| crystal | system | method | remark | result |
|---|---|---|---|---|
| (2×2)-O/Ru(0001) (0.25 ML, hcp hollow) | surface Ru atom (bonded to 9 Ru, and to N of the adsorbate; 1.2 Å below the adsorbate-free surface's top heavy atom) beside intact adsorbed 1,2,4-triazole, 0.99 nm⁻² coverage | r2SCAN ΔSCF on r2SCAN+rVV10 geometries | its lab check passed, but had no case like this | Ru 3d5/2 BE (vs. E_F, one-point calibration to experiment) 279.73 eV; Ru 3d5/2 CLS relative to the substrate component -0.26 eV; initial-state part of BE(Ru 3d5/2) − BE(substrate Ru 3d5/2) -0.25 eV; core-hole screening contribution to the Ru 3d5/2 BE shift relative to the substrate signal -0.01 eV |
| bare, unpassivated (110) RuAl | surface Ru atom (bonded to 6 Al and 4 Ru, and to C and Al of the adsorbate; 0.2 Å above the adsorbate-free surface's top heavy atom) beside intact adsorbed AlEt3, 1.00 nm⁻² coverage | PBEsol ΔSCF on r2SCAN+rVV10 geometries | its lab check passed, but had no case like this; its calibration, in a metal, may not carry over | Ru 3d5/2 BE (vs. E_F, one-point calibration to experiment) 278.91 eV |
| bare Cu(111) | Ru atom (in C8H8O2Ru; bonded to 6 C, and to 3 Cu of the surface) of reacted tricarbonyl(1,3-cyclohexadiene)ruthenium (split into C8H8O2Ru (on Cu) and CO (on Cu)), coverage 1.14 per nm² | PBEsol ΔSCF on r2SCAN+rVV10 geometries | its lab check passed, but had no case like this; its calibration, in a metal, may not carry over; other products may be lower; less sure for a transition metal in a compound | Ru 3d5/2 BE (vs. E_F, one-point calibration to experiment) 280.39 eV |
| amorphous Si3N4 (NH2: 4.3 nm⁻², NH: 4.3 nm⁻²) | Ru atom (bonded to 4 O, and to N of the surface) of intact adsorbed RuO4, 0.86 nm⁻² coverage | HSE06 ΔSCF on r2SCAN+rVV10 geometries | its lab check passed, but had no case like this; one small patch, and a learned potential made the glass; the surface is metastable, as it has a lower form; its calibration, in a metal, may not carry over; a bond of the surface opens; less sure, as electrons probably drifted into a level that the hole pulls down; functionals disagree widely; less sure for a transition metal in a compound | ruthenium 3d5/2 ionisation energy referred to the adsorbate-free surface's vacuum level after calibration against a single measured line 288.94 eV |
| clean W(110) | Ru atom (bonded to 4 W of the surface) of reacted RuO4 (split into Ru (on W) and 4 × O (on W)), 0.88 nm⁻² coverage | r2SCAN ΔSCF on r2SCAN+rVV10 geometries | its lab check passed, but had no case like this; its calibration, in a metal, may not carry over; other products may be lower; less sure for a transition metal in a compound | Ru 3d5/2 BE (vs. E_F, one-point calibration to experiment) 278.95 eV |
| Mo(110)-(2×1) with 0.5 ML of O in threefold hollow sites | Ru atom (bonded to 7 C) of intact adsorbed tricarbonyl(1,3-cyclohexadiene)ruthenium, 0.89 nm⁻² coverage | RPBE ΔSCF on r2SCAN+rVV10 geometries | its lab check passed, but had no case like this; its calibration, in a metal, may not carry over; at best metastable, as a reacted form is lower; less sure for a transition metal in a compound | Ru 3d5/2 BE (vs. E_F, one-point calibration to experiment) 280.66 eV |
| bare α-Al2O3(0001) | Ru atom (bonded to 10 C, and to Al of the surface) of intact adsorbed RuCp2, coverage 0.73 per nm² | HSE06 ΔSCF on r2SCAN+rVV10 geometries | its lab check passed, but had no case like this; its calibration, in a metal, may not carry over; less sure for a transition metal in a compound | ruthenium 3d5/2 ionisation energy referred to the adsorbate-free surface's vacuum level after calibration against a single measured line 286.28 eV |